First-principles data

InGeS3 (space group #162), free-standing 2D crystal, 1 monolayer; DFT-LDA; EA: 4.7 eV
NiMoSi (space group #62), (001)-oriented surface, 10.4 Å thick film; GGA-PBEsol; calculated Eg: 0.0 eV
L10 IrNb; HISS; density of states within about 0.4 eV of the Fermi energy: 0.667 states/eV per atom
In2CuAgTe4 (space group #121); HSE06 hybrid DFT; length of lattice vector a: 6.365 Å; lattice parameter c: 12.74 Å; ρ: 5.862 g/cm^3; avg. NN distance rNN: 2.683 Å; shortest interatomic distance: 2.606 Å
ZnNi3Ca2Si4 (space group #21), Fe substitutional on Ni (4-fold site), 1/9 substitution; GGA-PBEsol; ΔE_sub: 0.6 eV
ordered Ge0.75Si0.25 (space group #25), (010)-oriented surface, 13.0 Å thick hydrogen-passivated film; r²SCAN+D3(BJ); IP: 4.4 eV
WVTi3C5 (space group #160), P substitutional on C (site 4 of 5), 1/20 substitution; N12; density of states within about 0.4 eV of the Fermi energy: 0.323 states/eV per atom
TcUC2 (space group #62), (001)-oriented surface, 5.5 Å thick film; optPBE-vdW (remark: doubtful: it includes the strain energy of another functional's geometry); surface energy γ: 2.8 J m⁻²
Al2GaP3 (space group #6), Si substitutional on P (site 4 of 6), 1/12 substitution; r2SCAN meta-GGA; length of lattice vector a: 6.697 Å; b-axis lattice constant: 3.866 Å; lattice parameter c: 9.569 Å; average bond length at the dopant site (4 nearest neighbors): 2.407 Å; relative change in volume per atom: 0.880 %
Fe6Co4PtNi (space group P4mm), Ir substituting for Co (site 1 of 4), 25% Ir; rSCAN; density of states within about 0.4 eV of the Fermi energy: 0.667 states/eV per atom; spin polarization around the Fermi energy: -60.10 %; total spin magnetic moment of the cell: 26.09 Bohr magnetons; maximum atom-resolved spin moment: 3.229 Bohr magnetons
Sc8As3SeS4 (space group #166); DFT-LDA; density of states within about 0.4 eV of the Fermi energy: 0.434 states/eV per atom
NaIBr2 (space group #194), (11-20)-oriented surface, 11.5 Å thick film; GGA-PBEsol; surface energy γ: 0.1 J m⁻²